Relaxed structures from a DFT study of Cr on Si's site at the Si core of the Lomer edge dislocation in SiC (F-43m)

They can include metastable forms and reference structures, such as a clean host or a free molecule. Learned potentials proposed many of the starting structures, and made any amorphous part.

The defect in the dipole's cell (C280CrSi279, charge -2, net moment 4 μB), relaxed in r2SCAN:
560
Lattice="15.3561 -15.482 -1.5404 15.3562 15.482 1.5401 0 0 12.3218" pbc="T T T"
Si 15.323 -13.818 0
C 13.92 -12.653 0
C 16.977 -12.726 0.001
Si 15.751 -9.397 0.001
Si 18.833 -9.439 0.002
Si 12.739 -9.321 0
Si 9.729 -9.209 0
C 14.277 -8.266 0
C 17.312 -8.303 0
C 20.421 -8.331 -0.01
C 8.186 -8.198 0
C 11.271 -8.21 0
Si 6.648 -5.165 -0.001
Si 9.727 -5.165 -0.001
Si 12.737 -5.073 0
Si 15.733 -4.988 0
Si 18.819 -4.945 -0.001
Si 21.964 -4.88 0
Si 25.12 -4.879 -0.001
C 8.187 -4.184 -0.002
C 5.177 -4.063 -0.001
C 11.197 -4.063 -0.001
C 14.164 -3.908 0
C 17.213 -3.857 0
C 20.337 -3.787 0
C 26.749 -3.786 -0.001
C 23.543 -3.688 -0.001
Si 7.039 -1.042 -0.003
Si 9.339 -1.042 -0.003
Si 4.181 -0.678 -0.003
Si 12.197 -0.679 -0.004
Si 1.132 -0.58 0
Si 15.245 -0.581 0
Si 18.35 -0.516 0
Si 28.737 -0.514 0
Si 21.546 -0.367 0
Si 25.538 -0.366 0
C 15.073 -14.904 1.54
Si 14.077 -11.564 1.54
Si 17.129 -11.629 1.54
C 18.751 -10.561 1.54
C 15.663 -10.491 1.541
C 12.677 -10.376 1.54
Si 8.186 -7.185 1.54
Si 11.273 -7.188 1.54
Si 14.289 -7.196 1.54
Si 17.326 -7.19 1.54
Si 20.431 -7.196 1.541
Si 23.543 -7.201 1.54
C 6.639 -6.18 1.54
C 9.734 -6.18 1.54
C 12.778 -6.121 1.54
C 15.787 -6.082 1.54
C 18.862 -6.067 1.54
C 21.986 -6.028 1.54
Si 8.188 -3.179 1.538
Si 5.251 -3.018 1.539
Si 11.125 -3.017 1.539
Si 14.039 -2.819 1.54
Si 17.092 -2.754 1.541
Si 20.251 -2.663 1.541
Si 26.833 -2.664 1.54
Si 23.54 -2.534 1.54
C 6.773 -2.056 1.537
C 9.602 -2.057 1.537
C 3.93 -1.761 1.54
C 12.446 -1.762 1.539
C 15.463 -1.669 1.54
C 18.558 -1.61 1.54
C 28.531 -1.608 1.54
C 21.77 -1.478 1.54
C 25.317 -1.477 1.54
Si 6.275 1.416 1.539
Si 10.101 1.417 1.538
Si 3.067 1.601 1.542
Si 13.308 1.602 1.541
Si 16.406 1.664 1.54
Si 19.43 1.759 1.54
Si 27.653 1.759 1.54
Si 22.251 2.084 1.54
Si 24.832 2.084 1.54
C 8.197 2.252 1.485
C 4.804 2.65 1.544
C 11.573 2.649 1.541
C 14.753 2.757 1.54
C 17.809 2.829 1.54
C 20.698 3.047 1.54
C 26.387 3.047 1.54
C 23.542 3.321 1.54
Si 12.896 6.042 1.541
Si 15.978 6.084 1.54
Si 18.989 6.16 1.54
Si 21.999 6.272 1.54
C 8.186 7.126 1.539
C 11.308 7.152 1.529
C 14.416 7.18 1.54
C 17.452 7.216 1.54
C 20.458 7.272 1.54
Si 18.994 10.409 1.54
Si 12.911 10.536 1.539
Si 15.998 10.494 1.54
C 14.518 11.626 1.54
C 17.567 11.575 1.54
Si 6.615 5.961 1.554
Si 9.758 5.961 1.551
Si 15.323 -13.818 3.08
C 13.92 -12.653 3.08
C 16.977 -12.726 3.08
Si 15.751 -9.397 3.08
Si 18.833 -9.439 3.079
Si 12.739 -9.321 3.08
Si 9.729 -9.209 3.08
C 14.277 -8.266 3.08
C 17.312 -8.303 3.081
C 20.42 -8.33 3.091
C 8.186 -8.198 3.08
C 11.27 -8.21 3.08
Si 6.648 -5.164 3.08
Si 9.726 -5.163 3.08
Si 12.736 -5.072 3.08
Si 15.732 -4.987 3.081
Si 18.818 -4.945 3.082
Si 21.964 -4.88 3.081
Si 25.12 -4.879 3.08
C 8.187 -4.182 3.08
C 5.178 -4.062 3.08
C 11.197 -4.062 3.08
C 14.164 -3.907 3.08
C 17.212 -3.857 3.081
C 20.337 -3.787 3.081
C 26.749 -3.786 3.081
C 23.543 -3.688 3.081
Si 7.042 -1.048 3.08
Si 9.335 -1.048 3.08
Si 4.188 -0.676 3.081
Si 12.189 -0.676 3.08
Si 1.134 -0.579 3.08
Si 15.242 -0.581 3.08
Si 18.349 -0.516 3.081
Si 28.738 -0.514 3.08
Si 21.546 -0.368 3.081
Si 25.538 -0.366 3.08
C 5.899 0.361 3.081
C 10.476 0.361 3.08
C 2.807 0.515 3.081
C 13.569 0.515 3.079
C 16.658 0.578 3.08
C 19.755 0.675 3.08
C 27.331 0.675 3.08
C 22.722 1.068 3.08
C 24.362 1.068 3.08
Cr 8.191 3.56 3.081
Si 4.926 3.778 3.082
Si 11.448 3.775 3.079
Si 14.601 3.852 3.08
Si 17.651 3.916 3.08
Si 20.605 4.097 3.08
Si 26.479 4.098 3.08
Si 23.542 4.285 3.08
C 6.519 4.878 3.082
C 9.852 4.875 3.078
C 12.977 4.921 3.08
C 16.065 4.992 3.08
C 19.051 5.106 3.08
C 22.011 5.267 3.08
C 25.073 5.267 3.08
Si 11.298 8.285 3.08
Si 14.403 8.291 3.08
Si 17.441 8.285 3.08
Si 20.456 8.293 3.08
C 12.867 9.415 3.08
C 15.943 9.401 3.08
C 18.952 9.362 3.08
C 9.744 9.454 3.08
Si 14.639 12.727 3.08
Si 17.693 12.662 3.08
C 16.27 13.814 3.081
C 15.071 -14.904 4.621
Si 14.079 -11.565 4.62
Si 17.132 -11.631 4.619
C 18.765 -10.562 4.619
C 15.668 -10.491 4.62
C 12.679 -10.376 4.62
Si 8.186 -7.185 4.62
Si 11.273 -7.188 4.62
Si 14.289 -7.196 4.62
Si 17.327 -7.19 4.621
Si 20.43 -7.194 4.623
Si 23.542 -7.203 4.618
C 6.639 -6.18 4.62
C 9.734 -6.18 4.62
C 12.778 -6.121 4.62
C 15.787 -6.082 4.621
C 18.863 -6.067 4.625
C 21.986 -6.029 4.623
Si 8.188 -3.179 4.623
Si 5.251 -3.018 4.622
Si 11.125 -3.017 4.622
Si 14.039 -2.819 4.621
Si 17.092 -2.754 4.621
Si 20.252 -2.662 4.621
Si 26.833 -2.664 4.621
Si 23.54 -2.534 4.621
C 6.773 -2.057 4.624
C 9.602 -2.057 4.623
C 3.93 -1.761 4.622
C 12.446 -1.761 4.621
C 15.463 -1.669 4.62
C 18.558 -1.61 4.621
C 28.531 -1.608 4.621
C 21.77 -1.478 4.621
C 25.317 -1.477 4.621
Si 6.275 1.417 4.623
Si 10.101 1.417 4.621
Si 3.067 1.601 4.62
Si 13.308 1.602 4.618
Si 16.406 1.664 4.62
Si 19.43 1.759 4.621
Si 27.653 1.759 4.62
Si 22.251 2.084 4.621
Si 24.832 2.084 4.62
C 4.803 2.649 4.619
C 11.572 2.649 4.617
C 14.753 2.757 4.619
C 17.809 2.83 4.62
C 20.698 3.047 4.621
C 26.387 3.047 4.62
C 23.542 3.321 4.621
Si 6.614 5.961 4.609
Si 9.758 5.961 4.608
Si 12.897 6.042 4.619
Si 15.978 6.084 4.619
Si 18.989 6.16 4.62
Si 22 6.273 4.62
C 8.186 7.126 4.622
C 11.309 7.151 4.63
C 14.417 7.18 4.62
C 17.452 7.216 4.62
C 20.458 7.272 4.621
Si 18.995 10.409 4.62
Si 12.911 10.537 4.621
Si 15.999 10.494 4.62
C 14.518 11.626 4.621
C 17.567 11.576 4.621
C 8.188 2.25 4.675
Si 8.187 3.557 6.133
Si 15.32 -13.819 6.161
C 13.919 -12.652 6.161
C 16.973 -12.725 6.161
Si 15.753 -9.398 6.16
Si 18.835 -9.444 6.159
Si 12.74 -9.321 6.16
Si 9.729 -9.209 6.161
C 20.434 -8.352 6.16
C 14.279 -8.267 6.161
C 17.317 -8.305 6.161
C 8.186 -8.198 6.161
C 11.271 -8.211 6.16
Si 6.648 -5.165 6.161
Si 9.727 -5.165 6.161
Si 12.737 -5.073 6.161
Si 15.733 -4.988 6.161
Si 18.819 -4.946 6.163
Si 21.965 -4.88 6.162
Si 25.119 -4.88 6.161
C 8.187 -4.185 6.162
C 5.177 -4.063 6.162
C 11.197 -4.064 6.161
C 14.165 -3.908 6.161
C 17.213 -3.857 6.162
C 20.338 -3.788 6.162
C 26.749 -3.786 6.161
C 23.543 -3.689 6.162
Si 7.038 -1.042 6.163
Si 9.339 -1.042 6.163
Si 4.181 -0.679 6.164
Si 12.196 -0.679 6.163
Si 1.132 -0.58 6.16
Si 15.245 -0.581 6.16
Si 18.35 -0.516 6.161
Si 28.737 -0.514 6.161
Si 21.546 -0.367 6.161
Si 25.538 -0.365 6.161
C 5.885 0.361 6.167
C 10.491 0.361 6.166
C 2.802 0.515 6.16
C 13.574 0.515 6.159
C 16.66 0.578 6.16
C 19.756 0.675 6.161
C 27.33 0.675 6.161
C 22.722 1.068 6.161
C 24.362 1.068 6.161
Si 4.919 3.759 6.154
Si 11.456 3.758 6.152
Si 14.598 3.85 6.158
Si 17.65 3.916 6.16
Si 20.604 4.097 6.161
Si 26.479 4.098 6.16
Si 23.542 4.286 6.161
C 6.597 4.783 6.152
C 9.774 4.783 6.15
C 12.964 4.921 6.158
C 16.061 4.992 6.159
C 19.049 5.106 6.161
C 22.011 5.267 6.161
C 25.073 5.267 6.161
Si 11.299 8.287 6.162
Si 14.402 8.291 6.16
Si 17.44 8.285 6.16
Si 20.456 8.293 6.161
C 12.867 9.416 6.164
C 15.942 9.401 6.161
C 18.952 9.362 6.161
C 9.743 9.453 6.163
Si 14.639 12.727 6.161
Si 17.693 12.662 6.161
C 16.27 13.814 6.161
C 15.071 -14.904 7.701
Si 14.078 -11.565 7.701
Si 17.13 -11.632 7.701
C 18.763 -10.562 7.701
C 15.667 -10.49 7.701
C 12.679 -10.376 7.701
Si 8.186 -7.186 7.701
Si 11.274 -7.189 7.701
Si 14.291 -7.197 7.701
Si 17.329 -7.192 7.701
Si 20.438 -7.204 7.701
Si 23.543 -7.208 7.701
C 6.638 -6.182 7.701
C 9.735 -6.182 7.701
C 12.779 -6.122 7.701
C 15.79 -6.084 7.701
C 18.868 -6.074 7.701
C 21.988 -6.034 7.701
Si 8.188 -3.18 7.702
Si 5.25 -3.019 7.702
Si 11.126 -3.019 7.702
Si 14.041 -2.821 7.702
Si 17.093 -2.753 7.701
Si 20.252 -2.662 7.701
Si 26.832 -2.663 7.701
Si 23.541 -2.533 7.701
C 6.772 -2.057 7.703
C 9.603 -2.057 7.702
C 3.927 -1.764 7.703
C 12.449 -1.764 7.702
C 15.464 -1.669 7.701
C 18.559 -1.61 7.701
C 28.53 -1.608 7.701
C 21.771 -1.478 7.701
C 25.317 -1.477 7.701
Si 6.236 1.428 7.699
Si 10.142 1.428 7.698
Si 3.055 1.598 7.7
Si 13.32 1.599 7.698
Si 16.409 1.664 7.7
Si 19.431 1.759 7.701
Si 27.652 1.759 7.701
Si 22.252 2.084 7.701
Si 24.832 2.084 7.701
C 8.188 2.405 7.704
C 4.783 2.654 7.7
C 11.592 2.654 7.699
C 14.758 2.758 7.7
C 17.811 2.83 7.7
C 20.698 3.047 7.701
C 26.386 3.047 7.701
C 23.542 3.321 7.701
Si 6.626 5.94 7.695
Si 9.748 5.94 7.694
Si 12.895 6.038 7.698
Si 15.976 6.084 7.7
Si 18.988 6.16 7.701
Si 21.999 6.272 7.701
C 8.187 7.112 7.699
C 11.296 7.131 7.7
C 14.413 7.178 7.7
C 17.45 7.216 7.7
C 20.458 7.272 7.701
Si 18.994 10.409 7.701
Si 12.91 10.536 7.702
Si 15.998 10.493 7.701
C 14.518 11.626 7.702
C 17.566 11.575 7.701
Si 15.32 -13.819 9.241
C 13.919 -12.652 9.241
C 16.973 -12.725 9.242
Si 15.753 -9.398 9.242
Si 18.835 -9.444 9.244
Si 12.74 -9.321 9.241
Si 9.729 -9.209 9.241
C 20.434 -8.352 9.242
C 14.279 -8.267 9.241
C 17.317 -8.305 9.242
C 8.186 -8.199 9.241
C 11.271 -8.211 9.241
Si 6.647 -5.165 9.241
Si 9.727 -5.165 9.241
Si 12.738 -5.074 9.241
Si 15.734 -4.989 9.241
Si 18.82 -4.946 9.24
Si 21.965 -4.88 9.241
Si 25.119 -4.88 9.24
C 8.187 -4.185 9.241
C 5.176 -4.064 9.241
C 11.198 -4.065 9.241
C 14.166 -3.909 9.241
C 17.214 -3.857 9.24
C 20.338 -3.788 9.241
C 26.748 -3.786 9.24
C 23.543 -3.689 9.24
Si 7.038 -1.044 9.241
Si 9.339 -1.044 9.241
Si 4.18 -0.68 9.242
Si 12.198 -0.68 9.241
Si 1.13 -0.581 9.241
Si 15.246 -0.582 9.241
Si 18.35 -0.516 9.241
Si 28.736 -0.514 9.241
Si 21.546 -0.367 9.241
Si 25.537 -0.366 9.241
C 5.896 0.371 9.242
C 10.479 0.371 9.241
C 2.802 0.515 9.242
C 13.574 0.515 9.24
C 16.66 0.578 9.241
C 19.756 0.675 9.241
C 27.33 0.675 9.241
C 22.723 1.068 9.241
C 24.362 1.069 9.241
Si 8.188 3.576 9.241
Si 4.914 3.759 9.242
Si 11.461 3.759 9.24
Si 14.6 3.849 9.241
Si 17.65 3.916 9.241
Si 20.604 4.097 9.241
Si 26.479 4.098 9.241
Si 23.542 4.286 9.241
C 6.597 4.783 9.242
C 9.776 4.783 9.241
C 12.966 4.921 9.24
C 16.061 4.993 9.24
C 19.049 5.106 9.241
C 22.011 5.267 9.241
C 25.073 5.267 9.241
Si 11.292 8.278 9.241
Si 14.401 8.289 9.241
Si 17.439 8.284 9.241
Si 20.455 8.292 9.241
C 9.742 9.449 9.241
C 12.862 9.41 9.241
C 15.94 9.399 9.241
C 18.95 9.361 9.241
Si 14.638 12.728 9.241
Si 17.691 12.66 9.242
C 16.269 13.814 9.241
C 15.071 -14.904 10.782
Si 14.079 -11.565 10.782
Si 17.132 -11.631 10.784
C 18.765 -10.562 10.784
C 15.668 -10.491 10.782
C 12.679 -10.376 10.782
Si 8.186 -7.186 10.782
Si 11.274 -7.189 10.781
Si 14.29 -7.197 10.782
Si 17.327 -7.19 10.782
Si 20.431 -7.194 10.78
Si 23.542 -7.203 10.784
C 6.639 -6.181 10.781
C 9.735 -6.182 10.781
C 12.778 -6.121 10.781
C 15.788 -6.083 10.781
C 18.863 -6.067 10.778
C 21.986 -6.029 10.78
Si 8.188 -3.18 10.78
Si 5.25 -3.019 10.781
Si 11.126 -3.019 10.78
Si 14.041 -2.821 10.781
Si 17.093 -2.754 10.781
Si 20.252 -2.663 10.781
Si 26.833 -2.664 10.781
Si 23.54 -2.534 10.781
C 6.772 -2.057 10.78
C 9.603 -2.057 10.78
C 3.928 -1.764 10.78
C 12.449 -1.764 10.78
C 15.464 -1.67 10.781
C 18.559 -1.61 10.781
C 28.53 -1.609 10.781
C 21.771 -1.478 10.781
C 25.317 -1.477 10.781
Si 6.237 1.429 10.784
Si 10.142 1.427 10.784
Si 3.056 1.599 10.783
Si 13.32 1.599 10.783
Si 16.409 1.664 10.781
Si 19.431 1.759 10.782
Si 27.652 1.759 10.781
Si 22.252 2.084 10.782
Si 24.832 2.084 10.781
C 8.187 2.405 10.778
C 4.784 2.654 10.783
C 11.592 2.654 10.782
C 14.758 2.758 10.781
C 17.811 2.83 10.781
C 20.698 3.047 10.782
C 26.386 3.047 10.781
C 23.542 3.321 10.781
Si 6.626 5.94 10.788
Si 9.748 5.94 10.787
Si 12.895 6.038 10.783
Si 15.976 6.084 10.781
Si 18.988 6.16 10.782
Si 21.999 6.272 10.782
C 8.187 7.112 10.783
C 11.296 7.131 10.782
C 14.413 7.178 10.781
C 17.45 7.216 10.781
C 20.457 7.271 10.782
Si 18.993 10.408 10.781
Si 12.91 10.536 10.78
Si 15.997 10.493 10.781
C 14.517 11.626 10.78
C 17.565 11.573 10.781
C 5.886 0.361 12.316
C 10.492 0.36 12.316
C 2.802 0.515 12.323
C 13.574 0.515 12.322
C 16.66 0.578 12.321
C 19.756 0.674 12.321
C 27.33 0.675 12.322
C 22.722 1.068 12.322
C 24.362 1.068 12.321
Si 8.19 3.558 12.349
Si 4.92 3.759 12.33
Si 11.457 3.758 12.328
Si 14.598 3.85 12.323
Si 17.65 3.916 12.322
Si 20.604 4.097 12.322
Si 26.48 4.098 12.322
Si 23.542 4.286 12.322
C 6.598 4.783 12.332
C 9.776 4.783 12.33
C 12.965 4.921 12.323
C 16.061 4.992 12.321
C 19.049 5.106 12.322
C 22.011 5.267 12.322
C 25.073 5.267 12.322
Si 11.299 8.287 12.319
Si 14.402 8.291 12.321
Si 17.44 8.284 12.322
Si 20.455 8.292 12.322
C 12.867 9.416 12.318
C 15.942 9.4 12.321
C 18.951 9.361 12.322
C 9.743 9.453 12.319
Si 14.638 12.727 12.321
Si 17.691 12.66 12.321
C 16.269 13.813 12.322
